We ran r2SCAN meta-GGA on RbPtPb2 (space group Cmcm) and found that its average partial charge on rubidium by Bader partitioning is 0.74 e, its average partial charge on platinum by Bader partitioning is -1.01 e and its average partial charge on lead by Bader partitioning is 0.14 e.
When SrTiAsF (space group P4/nmm) is calculated with r2SCAN meta-GGA, the closest Sr–F contact distance is 2.48 Å and the closest Ti–As contact distance is 2.64 Å.
We ran r2SCAN+rVV10 on Tl2ReI2Cl4 (space group C2/m) and found that its absolute value of the nuclear quadrupole coupling constant of chlorine is 26.1 MHz and its highest Cl NQR frequency is 13.0 MHz.
We ran r2SCAN+rVV10 on Sr4AuBi2Sb2 (space group C2/m) and found that its B_0 is 35 GPa.